DFT results

Mo2Fe intermetallic (Fmmm), (001) facet, 19.3 Å film by vdW-DF2 (remark: doubtful: it includes the strain energy of another functional's geometry) -> surface energy 2.4 J/m2
zirconium titanium silicide ZrTiSi2 (Pmc21), (010) facet, 15.5 Å film by RPBE (remark: doubtful: it includes the strain energy of another functional's geometry) -> surface energy 2.1 J/m2
niobium (Nb), (111) facet, 7.6 Å film by GGA-PBE (remark: doubtful: it includes the strain energy of another functional's geometry) -> surface energy 2.4 J/m2; vs experiment: Nb (Im-3m): mean surface energy = 2.1 J/m² (high temperature, near melting point)
zinc-blende InP (F-43m), (110) surface, 12.6 Å film by revTPSS (remark: doubtful: it includes the strain energy of another functional's geometry) -> surface energy 0.6 J/m2; vs experiment: surface energy = 0.86 J/m² (single crystal, (110) face, indentation bend fracture)